compound, symmetry, system, theory, mean outward relaxation of the nearest neighbours around the defect [angstrom], maximum host-atom displacement [angstrom]
Ga4Te2SeS, P3m1, "neutral V_{Ga} (site 4 of 4), 32 atoms per supercell", PBE+D3(BJ), -0.575, 1.213
anti-La2O3-type Mg3Sb2, -, "neutral V_{Sb}, 45 atoms per supercell", DFT-r2SCAN, -0.038, 0.490
PbSnSe2Te, R3m, "neutral Pb_{Sn}, 35 atoms per supercell", rVV10, 0.131, 0.171
IrCuAl4, I422, "neutral Ir_{Cu}, 24 atoms per supercell", DFT-PBE, 0.000, 0.102
Cd2NF, R-3m, "neutral V_{F}, 28 atoms per supercell", DFT-PBEsol, 0.025, 0.139
TaNbO5, Pm, "neutral V_{O} (next to 2 Nb), 28 atoms per supercell", DFT (LDA), 0.087, 0.274
cubic SrTaO3, -, "neutral V_{Ta}, 40 atoms per supercell", DFT-r2SCAN, 0.109, 0.284
Hf3Zr2N5, Immm, "neutral Zr-on-Hf antisite (site 2 of 2), 30-atom cell", DFT-PBEsol, 0.037, 0.037
Cd2SeTe, R3m, "neutral V_{Te}, -1.2% biaxial strain in the (0001) plane (cubic {111}), 28-atom supercell", DFT-PBE, -0.374, 0.770
Si2GeN4, P1, "neutral V_{N} (site 9 of 16), 28 atoms per supercell", DFT-r2SCAN, -0.088, 0.185
GaAlO3, R3c, "neutral V_{Ga}, 40 atoms per supercell", DFT-PBEsol, 0.151, 0.211
Ti2CN, R-3m, "neutral V_{C}, 28 atoms per supercell", DFT-PBEsol, 0.105, 0.108
dibarium nitride, R-3m, "neutral V_{N}, 36 atoms per supercell", DFT-PBEsol, 0.152, 0.162
ZrCuSiAs, P4/nmm, "neutral Cu_{Si}, 32 atoms per supercell", DFT-PBEsol, -0.003, 0.059
Pt3S2Se4, C2/m, "neutral Pt_{S}, 27 atoms per supercell", r2SCAN+rVV10, -0.161, 0.618
Ti3AlO6, R3, "neutral Ti vacancy (site 1 of 3), 40-atom cell", DFT-PBEsol, 0.137, 0.186
RbAlSiO4, P63, "neutral V_{Rb}, 42 atoms per supercell", DFT-PBE, 0.051, 0.146
LuFeVO4, R3m, "neutral O vacancy (next to 3 Lu and 1 V), 28-atom cell", DFT-PBE, -0.042, 0.162
MgCo4O8, R3m, "neutral V_{Co} (4-fold site), 26 atoms per supercell", DFT-PBEsol, 0.144, 0.221
CoNi3Si8, Pmmm, "neutral Co_{Ni} (site 1 of 2), 24 atoms per supercell", DFT-PBEsol, -0.021, 0.025
WSeTe, P-6m2, "neutral V_{W} (next to 6 Te), 24 atoms per supercell", PBE+D3(BJ), -0.119, 0.134
In5P4As, Cm, "neutral In vacancy (site 4 of 5), 30-atom cell", DFT-r2SCAN, -0.160, 0.206
Cs2FeCdC6N6, Fm-3m, "neutral V_{N}, 32 atoms per supercell", DFT-PBE, -0.355, 0.893
NbZrCN, P4/mmm, "neutral N vacancy, 32-atom cell", DFT-PBEsol, 0.065, 0.088
ScRh3B, Pm-3m, "neutral Sc_{Rh}, 40 atoms per supercell", DFT-PBE, 0.133, 0.161
W3MoO12, P4mm, "neutral Mo-on-W antisite (site 3 of 3), 32-atom cell", DFT-PBEsol, -0.008, 0.017
Ga2AlPSb2, P3m1, "neutral V_{Sb} (next to 3 Al and 1 Ga), 24 atoms per supercell", DFT-PBE, -0.190, 0.852
CoNiSi4, P4/mmm, "neutral V_{Ni}, 24 atoms per supercell", DFT-r2SCAN, -0.052, 0.053
Ti2SiGe, P2/m, "neutral Ti vacancy, 24-atom cell", DFT-PBE, -0.034, 0.110
Ac3In, P63/mmc, "neutral Ac vacancy, 24-atom cell", DFT-r2SCAN, -0.116, 0.443
AlGaP2, P-4m2, "neutral P_{Al} (site 1 of 2), 24 atoms per supercell", DFT-PBE, 0.016, 0.035
NbTi3Si4, Pmmm, "neutral V_{Si} (next to 4 Si and 8 Ti), 32 atoms per supercell", DFT-r2SCAN, -0.024, 0.311